Simulation summary

tetragonal PdNiZn5 [P4/mmm, tetragonal] | PBEsol | mean density of states in a window of roughly ±0.4 eV centred on E_F: 0.359 states/eV per atom
tetragonal ordered W0.5Mo0.5Ge0.25Si1.75 [P4mm, tetragonal], neutral Ge monovacancy, 48-atom cell | SOGGA | mean density of states in a window of roughly ±0.4 eV centred on E_F: 0.255 states/eV per atom
tetragonal Sr2IrCoSi2 [P-4m2, tetragonal], neutral Ir-on-Si antisite, 24-atom cell | HSE06 | mean density of states in a window of roughly ±0.4 eV centred on E_F: 0.477 states/eV per atom
cubic Mg4Rh7As6 [Im-3m, cubic], neutral Rh monovacancy (4-fold site), 34-atom cell | r2SCAN | mean density of states in a window of roughly ±0.4 eV centred on E_F: 0.342 states/eV per atom
monoclinic Li4Ba3Bi4 [C2/m, monoclinic], Ge substituting for Bi (6-fold site), 1 in 12 | HSE03 | mean density of states in a window of roughly ±0.4 eV centred on E_F: 0.233 states/eV per atom
monoclinic Sc6SiGe2Br6 [C2/m, monoclinic] | vdW-DF-C09 | mean density of states in a window of roughly ±0.4 eV centred on E_F: 0.227 states/eV per atom
rhombohedral ZrV3C4 [R-3m, rhombohedral], N substituting for C (next to 6 V), 1 in 16 | r2SCAN | mean density of states in a window of roughly ±0.4 eV centred on E_F: 0.422 states/eV per atom
Hf3Te2 [I4/mmm], Pb substituting for Hf (13-fold site), 1 in 15 | OFR2 | mean density of states in a window of roughly ±0.4 eV centred on E_F: 0.545 states/eV per atom
Ca2MgZn3 [P63/mmc], neutral Mg vacancy, 36-atom cell | PBEsol | mean density of states in a window of roughly ±0.4 eV centred on E_F: 0.572 states/eV per atom
tetragonal MnFeNi2 [P4/mmm, tetragonal], Zn substituting for Ni, 1 in 16 | optPBE-vdW | mean density of states in a window of roughly ±0.4 eV centred on E_F: 1.034 states/eV per atom | net spin magnetisation per cell: 0.001 μ_B | max. atomic spin moment m_s: 2.802 μ_B
orthorhombic SrZn [Pnma, orthorhombic], neutral Zn monovacancy, 32-atom cell | r2SCAN | mean density of states in a window of roughly ±0.4 eV centred on E_F: 0.828 states/eV per atom
tetragonal HfPt6Ag [P4/mmm, tetragonal], neutral Hf monovacancy, 32-atom cell | LDA | mean density of states in a window of roughly ±0.4 eV centred on E_F: 0.875 states/eV per atom